DFT results

According to DFT (r2SCAN), monoclinic Cu2AgAl3O6 (space group C2/m, monoclinic) has a mean separation ⟨d⟩ between copper and its 2 closest neighbors of 1.906 Å and a mean separation ⟨d⟩ between silver and its 2 closest neighbors of 2.029 Å.

According to DFT (LDA), trigonal AuCuCoSn (space group P3m1, trigonal) (under 15 GPa) has a density of states within about 0.2 eV of the Fermi energy of 0.576 states/eV per atom and an average band velocity magnitude at EF of 3.846 10⁵ m/s.